| Formula | Symmetry | Case | Functional | Work function [eV] |
|---|---|---|---|---|
| Ca2NiSi3 | Fmmm | (111) surface, no spin | r2SCAN meta-GGA | 3.77 |
| tetragonal ThCo2 | I41/amd | (1 0 1) facet | r2SCAN meta-GGA | 3.04 |
| tetragonal ZrFe3Co8Al4 | I4/mmm | (1 0 1) facet | r2SCAN meta-GGA | 3.88 |
| Co2Pd | P-3m1 | (10-10) surface | r2SCAN meta-GGA | 4.58 |
| ScFe2Ir4Zn | P4/mmm | (111) surface | r2SCAN meta-GGA | 4.33 |
| orthorhombic SrFe5P3 | Cmcm | (0 2 1) facet | r2SCAN meta-GGA | 3.42 |
| orthorhombic LaFeGeSi | Cmcm | (0 6 1) facet | r2SCAN meta-GGA | 3.67 |
| orthorhombic Nb11B2N5 | Pmn21 | (1 3 0) facet | DFT (PBEsol) | 3.73 |
| tetragonal Sc5Co4Pd6Al4Sb | I-4 | (1 1 0) facet | r2SCAN meta-GGA | 3.80 |
| niccolite (NiAs) | - | (10-12) facet, non-spin-polarized | r2SCAN meta-GGA | 5.05 |
| trigonal Ni2Pt3 | P-3m1 | (0001) facet | r2SCAN meta-GGA | 5.06 |
| monoclinic InSn3Sb | C2/m | (4 0 1) facet | r²SCAN+rVV10 | 4.57 |